Simulation summary

HSE06@PBE run on zinc-blende cadmium telluride (space group F4̄3m, cubic) finished: calculated electronic band gap = 1.5 eV; vs measured: band gap 1.5 eV (bulk)
PET-OMat-S (machine-learned potential) run on SrAl₄ (space group I4/mmm, tetragonal), point defect V_Sr⁰, supercell of 25 atoms, under strontium-rich conditions finished: energy of formation = 2.6 eV